HSE06 hybrid DFT gives Zr$_{2}$Ni$_{4}$ZnAl(11$\bar{2}$0) surface in P$\bar{3}$m1, #164 (10.1-Å-thick slab) a DOS near E$_{F}$ (about ±0.2 eV) of 0.497 states/eV per atom.

DFT (PBEsol) gives the (0001) surface of D024 TiPt3 in P63/mmc (11.2 Å film) a DOS near E$_{F}$ (about ±0.2 eV) of 0.567 states/eV per atom.

r2SCAN+D3(BJ)-ATM gives TiNb$_{2}$Mo$_{3}$(010) surface in Cmm2, #35 (4.5-Å-thick slab) a DOS near E$_{F}$ (about ±0.2 eV) of 1.175 states/eV per atom.

r2SCAN meta-GGA gives La$_{5}$Au(110) surface in P4/mmm, #123 (10.5-Å-thick slab) a DOS near E$_{F}$ (about ±0.2 eV) of 1.335 states/eV per atom.

DFT (PBEsol) predicts that MnPt$_{7}$Si$_{2}$ in I4/mmm, #139 (remark: not the ground state) has a DOS near E$_{F}$ (about ±0.2 eV) of 0.436 states/eV per atom, a DOS spin polarization near E$_{F}$ of 10.09 %, a polycrystalline shear modulus in the Voigt-Reuss-Hill approximation of 82.57 GPa, an E$_{VRH}$ of 221.6 GPa, an elastic stiffness constant C$_{11}$ of 325.4 GPa and an elastic stiffness constant C$_{12}$ of 206.4 GPa.

SG4 predicts that TiNb$_{4}$ in C2/m, #12 has a DOS near E$_{F}$ (about ±0.2 eV) of 1.498 states/eV per atom.

TASK predicts that a two-dimensional (2D) nanosheet of NbW$_{2}$S$_{3}$Te$_{3}$ in Cm, #8 (2-layer stack) has a DOS near E$_{F}$ (about ±0.2 eV) of 0.373 states/eV per atom.

HSE06 hybrid DFT predicts that the (001) surface of MgPd2 in Pnma (4.1 Å film) (remark: doubtful) has a DOS near E$_{F}$ (about ±0.2 eV) of 0.333 states/eV per atom.

HSE06 hybrid DFT gives Mg$_{2}$CuNiGe$_{2}$(010) surface in Ibam, #72 (6.2-Å-thick slab) a DOS near E$_{F}$ (about ±0.2 eV) of 0.529 states/eV per atom.

HISS predicts that ZrNb$_{2}$N in P4/nmm, #129 has a DOS near E$_{F}$ (about ±0.2 eV) of 0.526 states/eV per atom.

DFT-LDA gives a (001) film of MgZr (about 10 Å thick ({100} on the underlying cubic axes)) a DOS near E$_{F}$ (about ±0.2 eV) of 1.424 states/eV per atom.

DFT (PBEsol) predicts that Zr$_{3}$In(10$\bar{1}$0) surface in P6$_{3}$/mmc, #194 (10.8-Å-thick slab) has a DOS near E$_{F}$ (about ±0.2 eV) of 0.969 states/eV per atom.